Calculated properties

Task: estimate the rev-vdW-DF2 result for N-adatom-covered HfSi(210) (Si-terminated, axes b < c < a) (cell cross-section 1.07 nm^2) (remark: the surface itself rearranges; lies above a mixture of thinner and denser layers in rev-vdW-DF2; may be far too high, as forms that rebuild the surface were set aside).
Answer: work function (15.0 per nm²) 4.97 eV and mean Bader charge per adsorbate (15.0 per nm²) -1.94 e

Task: estimate the PBEsol at r2SCAN's lattice result for the N_Si-H_i associate in c-Si (charge 0, C3v symmetry, local vibrational mode: the highest of 3, mainly a stretch of Si-H).
Answer: harmonic wavenumber (64-site cell, one k-point) 2077 cm-1